nitrogen incorporated in place of oxygen in the amorphous InGaZnO4 network, first shell of the O site before the defect is introduced: Ga at 1.84 Å, Zn at 1.96 Å, In at 2.19 Å
functional: HSE06
remark: a learned potential made the glass; not checked against measurements, and a related check on crystals missed; the RPA puts such levels lower in energy; one site in one model; includes a lasting rearrangement of the glass
(1+/1-) thermodynamic transition level below the conduction band edge: 0.82 eV